Simulation summary

Task: estimate the DFT (r2SCAN) result for a dilute P solute in orthorhombic TiZr2N3 [Immm, no. 71].
Answer: heat of solution of P on N's site 0.48 eV, heat of solution of P on N's site at saturation 2.61 eV and change of volume by one atom of P on N's site 12.3 Å³

Q: What does DFT (r2SCAN) give for a dilute P solute in triclinic Zr7N8 [P-1, no. 2]?
A: The heat of solution of P on N's site is 1.47 eV, the heat of solution of P on N's site at saturation is 1.65 eV and the change of volume by one atom of P on N's site is 9.9 Å³.

Task: estimate the DFT (PBEsol) result for a dilute P solute in MgZr5N6 [C2/m].
Answer: heat of solution of P on N's site 0.91 eV, heat of solution of P on N's site at saturation 2.43 eV and change of volume by one atom of P on N's site 12.2 Å³

Q: What does DFT (r2SCAN) give for a dilute P solute in tetragonal ordered Hf0.5Ti0.5N [P4/mmm, no. 123]?
A: The heat of solution of P on N's site is 0.35 eV, the heat of solution of P on N's site at saturation is 2.30 eV and the change of volume by one atom of P on N's site is 11.5 Å³.

Task: estimate the DFT (r2SCAN) result for a dilute P solute in AlHf2N MAX phase.
Answer: heat of solution of P on N's site -0.75 eV, heat of solution of P on N's site at saturation 1.88 eV and change of volume by one atom of P on N's site 13.0 Å³

Q: What does DFT (r2SCAN) give for a dilute P solute in rhombohedral Hf5Ga2N3 [R-3m, no. 166]?
A: The heat of solution of P on N's site is -0.56 eV, the heat of solution of P on N's site at saturation is 1.69 eV and the change of volume by one atom of P on N's site is 12.8 Å³.

Q: What does DFT (r2SCAN) give for a dilute P solute in monoclinic Hf5ScN6 [C2/m, no. 12]?
A: The heat of solution of P on N's site is 0.09 eV, the heat of solution of P on N's site at saturation is 2.59 eV and the change of volume by one atom of P on N's site is 12.2 Å³.

Task: estimate the DFT (r2SCAN) result for a dilute P solute in NaCl-type MnN.
Answer: heat of solution of P on N's site 1.90 eV, heat of solution of P on N's site at saturation 3.01 eV and change of volume by one atom of P on N's site 11.8 Å³